DFT results

Compound & Space group & Case & Method & Remark & Result \\
\hline
aqueous conversion of [Mo(C2H3O2)(OH)3(H2O)2] (distorted octahedral, triplet, ligand bound by 1 carboxyl O) to [MoO(C2H3O2)(OH)(H2O)3] (octahedral, singlet, ligand bound by 1 carboxyl O) & - & balanced by liquid water; ligand, in any protonation state: acetate & r2SCAN-D4/SMD//B3LYP-D4 with no outer waters & not checked against measurements & Gibbs energy change under standard-state conditions at 25 °C 50.3 kJ mol⁻¹ \\
Ga dangling bond with three N back-bonds plus an added Cl atom near the interface between SiO2 and the polar faces of Al0.25Ga0.75N & - & Al0.25Ga0.75N side of interface 1 with SiO2 (Al0.25Ga0.75N(0001), metal polarity), distance 0.5 Å & HSE06 hybrid DFT & one site in one model; the passivant also bonds to other atoms & net spin magnetic moment in charge state 0 0.00 μB; length of the shortest bond formed by the Cl atom, with Al, charge state 0 2.426 Å; IAO partial charge on Cl (charge state 0) -0.13 e \\
hexagonal Ti & P63/mmc & Ru interstitial & RPBE on r2SCAN geometries & not checked against measurements & E_sol(Ru) vs. bulk Ru 0.99 eV \\
isolated Ta adatom on Hf(0001) at an A step (square microfacet) & - & - & transition-state theory on PBEsol & the same calculation in r2SCAN+rVV10 missed its lab check on barriers; functionals disagree on its spin & step-edge diffusion hop rate per path along the lower side of the step at 25 °C 0.012 s⁻¹; step-edge diffusion hop rate per path along the lower side of the step at 100 °C 9.3 s⁻¹; step-edge diffusion hop rate per path along the lower side of the step at 250 °C 18000 s⁻¹; step-edge diffusion hop rate per path along the lower side of the step at 400 °C 1.2e+06 s⁻¹ \\
baddeleyite-type HfO2 & - & Mg–Si defect pair (Mg_Hf–Si_Hf), charge -1, spin 1/2, about C1 symmetry, nucleus: Mg with 6 O at 2.06 to 2.30 Å, part of the defect, 3.1 Å from the atom with the most spin & HSE06 hybrid DFT & this charge is never the stable one; the isotropic part lacks core polarization & ²⁵Mg A-tensor eigenvalue closest to zero -0.16 MHz; ²⁵Mg principal hyperfine coupling constant of intermediate magnitude 0.20 MHz; ²⁵Mg principal hyperfine coupling constant of largest magnitude 0.20 MHz \\
Si(100)-(2×1) with two F atoms per dimer, one at each end & - & N atom (bonded to 2 C and Ti; one of 3 alike) of intact adsorbed Ti(NMe2)4, surface concentration Γ = 0.85 nm⁻² & r2SCAN ΔSCF on r2SCAN+rVV10 geometries & its lab check passed, but had no case like this; partly dissociated, with a bond stretched by over 18%; at best metastable, as a reacted form is lower & N 1s core ionization energy (relative to the vacuum level of the surface with no adsorbate, calibrated using one experimental peak) 403.97 eV \\
MgO & - & Pt at the Mg position, N↑ − N↓ equivalent to 1 μB at q = +1 and 2 μB at q = 0 & r2SCAN meta-GGA & this method missed its lab check & donor level (0/+1) above Ev 2.56 eV; donor level (0/+1) below Ec 3.13 eV \\
Pt(CH2CHCH2)2 adsorbed on Si-terminated PtSi(011) (axes b < a < c) precovered with 3.8 N(CH3)2 per nm² & - & in-plane cell area 1.58 nm² & r2SCAN+rVV10//rev-vdW-DF2 & the same calculation in rev-vdW-DF2 missed its lab check on clean surfaces & Ead (negative = bound) -2.39 eV \\